First-principles data

| compound | symmetry | case | functional | remark | result | experiment |
|---|---|---|---|---|---|---|
| orthorhombic dicalcium stannate | Imma | lead substitutional on tin, substitution level 1/4 | DFT (PBEsol) | - | calculated largest Eg near the Fermi energy 1.690 eV; calculated HOMO-LUMO energy gap ΔEHL 1.690 eV | undoped Ca2SnO4 (Pbam): band gap 5.05 eV |
| triclinic In1 Sb2 Se1 | P1̄ | - | DFT (PBEsol) | - | calculated band gap 0.00 eV | - |
| B20 PtAl | - | magnesium substitutional on aluminum, 6.25% Mg doping | r2SCAN meta-GGA | - | a-axis lattice constant 4.888 Å; ⟨dNN⟩ (dopant site, 7-fold coordination) 2.674 Å; change in cell volume per atom 0.598 % | - |
| tetragonal Cr1 Mo1 Pt14 | P4/mmm | neutral vacancy on the platinum sublattice (site 3 of 5), 32-site supercell, all Δμ = 0 relative to the elemental phases | r2SCAN+rVV10 | - | ΔEf 1.87 eV | - |
| Mg2 Pb1 S3 | - | film, in (112̄0) orientation,, thickness: approx. 8 Å, indexing: ordered cell, substitution: Zn for outermost Pb | HSE03 | - | VBM depth below vacuum 6.12 eV | - |
| monoclinic C5 Nb2 Ti3 | C2/m | neutral antisite niobium on the titanium sublattice (site 1 of 2), 30-site supercell | r2SCAN meta-GGA | - | average outward movement of the atoms coordinating the defect site 0.022 Å; largest displacement of a host atom 0.029 Å | - |
| cubic In1 Pd3 | Pm3̄m | cadmium substitutional on palladium, substitution level 1/24 | vdW-DF-cx | doubtful: it includes the strain energy of another functional's geometry | energy of substitution -0.51 eV | - |
| Fe4Co | Fmmm | (010) surface, 7.9 Å film | DFT (PBEsol) | - | maximum site-projected spin moment 2.708 μ_B | - |
| tetragonal Al4 Ta2 Zr1 | I4/mmm | neutral antisite aluminum on the zirconium sublattice, 28-site supercell, all Δμ = 0 relative to the elemental phases | MACE-MPA-0 (machine-learned potential) | - | ΔEf 2.39 eV | - |
| trigonal ordered K₁.₅Na₁.₅Bi(112̄0) | P3m1 | 8.4 Å slab | HSE06 hybrid DFT | - | calculated minimum direct energy gap 0.295 eV | - |
| hexagonal Al1 C1 O1 Y1(112̄0) | P6₃mc | 8.6 Å slab | BEEF-vdW | - | calculated band gap 1.25 eV | - |
| CaLaIrCu | Amm2 | (110) surface, 8.6 Å film | r2SCAN+SOC | - | N(E) within ~0.2 eV of EF 0.526 states/eV per atom | - |
| rhombohedral Cu1 Ga1 Sr2(112̄0) | R3m | 4.3 Å slab | r2SCAN meta-GGA | - | γ_surf 0.65 J/m2 | - |
| tetragonal Au1 La2 Pt3 Si4 | P4̄m2 | neutral antisite platinum on the silicon sublattice (site 1 of 3), 30-site supercell, all Δμ = 0 relative to the elemental phases | r2SCAN meta-GGA | - | ΔEf 1.24 eV | - |
| monoclinic Pd1 Si2 Ti2 | C2/m | neutral vacancy on the titanium sublattice (site 1 of 2), 30-site supercell | BEEF-vdW | - | N(E) within ~0.4 eV of EF 0.632 states/eV per atom | - |
| monoclinic Mg2 S1 Se4 Zn3 | Cm | - | HSE06 hybrid DFT | - | ΔEf -1.10 eV per atom | - |
| tetragonal Au12 In1 Pd3 | P4/mmm | - | vdW-DF3-opt1 | - | N(E) within ~0.4 eV of EF 0.315 states/eV per atom | - |
| monoclinic S3 Se2 Te3 Zr4 | Cm | - | rVV10 | - | N(E) within ~0.4 eV of EF 0.185 states/eV per atom; VRH shear modulus G 18.27 GPa; Young's modulus (Voigt–Reuss–Hill average) 45.20 GPa; Γ-point frequency of the computational cell's topmost phonon branch 289.5 1/cm; energy of mixing ΔE_mix (reference states: Zr₂SeTe₃ and Zr₂SeS₃, both in space group Pm) 14.85 meV/atom; νH 0.237 | - |
| orthorhombic ordered AgCl₀.₅Br₀.₅(100) | Fmm2 | 16.8 Å slab | HSE06 hybrid DFT | - | electron affinity 4.05 eV | - |
| monoclinic Cl2 F4 Rb2 W1(010) | C2/m | 12.3 Å slab | r2SCAN+SOC | - | VBM depth below vacuum 2.88 eV | - |
| monoclinic Bi1 Li1 Se4 Sn2 | P2/m | hafnium substitutional on bismuth, substitution level 1/4 | rVV10 | doubtful: it includes the strain energy of another functional's geometry | energy of substitution -1.73 eV | - |
| Cr1 W1 | - | film, in (001) orientation,, thickness ≈ 13 Å, indexed as {110} in the underlying cubic cell, Mn substituted for the outermost Cr | DFT (PBEsol) | - | vacuum work function 4.86 eV | - |
| orthorhombic Cd2 Cu3 Mg1 Y3 | Amm2 | - | DFT-LDA | - | V/N 19.5 Å3/atom | - |
| monoclinic ordered CdS₀.₈Se₀.₂ | Cm | neutral vacancy on the cadmium sublattice (site 4 of 5), 30-site supercell, all Δμ = 0 relative to the elemental phases | MACE-MPA-0 (machine-learned potential) | - | ΔEf 2.92 eV | - |